First-principles data

Formula & Space group & System & Theory & Remark & Result & experimental value \\
\hline
H2V2O5 (1 0 0) & No. 12 & 17.9 Å thick & r2SCAN+D3(BJ) & - & density of states within about 0.2 eV of the Fermi energy 0.329 states/eV per atom; spin polarization near the Fermi level 100 %; largest atomic spin magnetic moment 1.063 μ_B & - \\
CrPd5Au6 & Immm & (001) surface, 6.0 Å film & PET-OMat-S (machine-learned potential) & not the ground state & surface energy σ 1.16 J/m² & - \\
Ir6TiMg5 & No. 71 & - & r2SCAN & - & density of states within about 0.4 eV of the Fermi energy 0.475 states/eV per atom & - \\
RbCsTe3 (1 1 0) & No. 36 & 6.8 Å thick & r2SCAN+SOC & doubtful: it includes the strain energy of another functional's geometry & surface energy σ 0.15 J/m² & - \\
Ga6InAs3Sb4 & No. 44 & neutral point defect v_As (site 1 of 3), relative to the pure elements, supercell of 28 atoms & PET-MAD-S 1.6 (machine-learned potential) & - & formation enthalpy 3.10 eV & - \\
cadmium silicon phosphide & No. 122 & - & PBEsol & - & formation energy per atom -0.21 eV/atom & formation enthalpy = -108.8 kJ/mol \\
Al3Ru4W & No. 139 & point defect Ga_Al (site 1 of 2), 1 out of 12 & PBEsol & - & density of states within about 0.4 eV of the Fermi energy 0.383 states/eV per atom & - \\
Cu2BaO3 & No. 10 & - & PBEsol & doubtful: it relaxed to a cell whose proportions differ from the given one's by over 8% & V/N 14.6 Å³ per atom & - \\
TiAl3-type Pt3V & - & point defect Au_Pt (site 1 of 2), 1 out of 24 & PBEsol & - & substitution energy E_sub 0.53 eV & - \\
TlNaSbCl6 & No. 149 & neutral point defect O_i, 27-site supercell & SCAN & - & density of states within about 0.4 eV of the Fermi energy 0.125 states/eV per atom & - \\
NiRh3Ru4 & No. 187 & point defect Fe_Rh (next to 6 Rh and 6 Ru), with 16.7% iron & HSE06 & - & density of states within about 0.4 eV of the Fermi energy 0.828 states/eV per atom & - \\
Rh7Ga & Fm-3m & Sn substituting for Ga, 1 in 4 & r2SCAN & - & lattice parameter along the a axis 7.627 Å; avg. dopant–NN distance (12 neighbors) 2.739 Å; volumetric strain based on volume per atom 1.169 % & - \\
InAu3Y3Mg2 (0 1 0) & No. 38 & 19.5 Å thick & HSE06 & doubtful: it includes the strain energy of another functional's geometry & surface energy σ 1.41 J/m² & - \\
Rh2Ta & - & thin film exposing the (001) face, approximately 12 Å thick, with Co on the outermost Rh sites & r2SCAN & - & density of states within about 0.2 eV of the Fermi energy 0.591 states/eV per atom & - \\
Mg8AuAl2 & Immm & (001) surface, 21.4 Å film & HSE06 & - & density of states within about 0.2 eV of the Fermi energy 0.328 states/eV per atom & - \\
InGa3PAs3 & P1 & (010) surface, 4.0 Å film & optPBE-vdW & doubtful: it includes the strain energy of another functional's geometry & surface energy σ 0.53 J/m² & - \\
black phosphorus & - & point defect Bi_P, 1 out of 24 & r2SCAN & doubtful: it includes the strain energy of another functional's geometry & substitution energy E_sub 0.58 eV & - \\
CsGaS3 & P21/c & Sn substituting for Ga, 1 in 8 & r2SCAN & - & substitution energy E_sub 2.11 eV & - \\
NaCsPH & No. 156 & - & HISS & - & calculated lowest direct bandgap 2.280 eV & - \\
BeMg7C16 & No. 71 & middle dopant–dopant configuration & AM05 & doubtful: it includes the strain energy of another functional's geometry & pair binding energy (negative = bound) -0.261 eV & - \\
In8Cu2AgNi & No. 21 & point defect Li_Cu (next to 8 In and 2 Ni), 1 out of 6 & BEEF-vdW & - & density of states within about 0.4 eV of the Fermi energy 0.398 states/eV per atom & - \\
Ga2InP2Sb (0 1 0) & No. 44 & 8.2 Å thick & LDA & - & EA 4.31 eV & - \\
InRh3 & No. 194 & - & PBEsol & - & V/N 15.0 Å³ per atom & - \\
KCaCl3 & Cmcm & - & r2SCAN & - & lattice parameter along the a axis 4.056 Å; cell length b 13.43 Å; c lattice constant 10.14 Å & - \\
PdHfSi & No. 62 & neutral point defect v_Hf, relative to the pure elements, supercell of 24 atoms & PET-OMat-S (machine-learned potential) & - & formation enthalpy 3.32 eV & - \\
ZrSnS2Se2 & Cm & Ta substituting for Sn (5-fold site), 1 in 4 & PBEsol & - & density of states within about 0.4 eV of the Fermi energy 0.198 states/eV per atom & - \\
ordered ZnSnP0.5As1.5 & No. 5 & point defect Ge_P, 1 out of 4 & r2SCAN & - & lattice parameter along the a axis 13.13 Å; cell length b 5.809 Å; c lattice constant 5.796 Å; avg. dopant–NN distance (4 neighbors) 2.529 Å; volumetric strain based on volume per atom 0.665 % & - \\
In4Au3AgO8 & No. 166 & - & r2SCAN & - & reciprocal of the direction-averaged inverse hole effective mass 0.518 m0; excess enthalpy over a mechanical mixture of R-3m AgInO2 and R-3m AuInO2 -11.26 meV per atom & - \\
MoTa3Si2C6 & No. 156 & - & r2SCAN & - & lattice parameter along the a axis 3.229 Å; c lattice constant 16.75 Å & - \\
Na3Bi & P-3c1 & Si substituting for Bi, 1 in 6 & SevenNet-0 (machine-learned potential) & - & substitution energy E_sub 2.00 eV & - \\
Pd6Y2B (0001) & No. 166 & 13.9 Å thick & r2SCAN & - & calculated energy gap 0.00 eV & - \\
PtIrTiMg & No. 119 & - & r2SCAN+SOC & doubtful: it includes the strain energy of another functional's geometry & formation energy per atom -0.87 eV/atom & - \\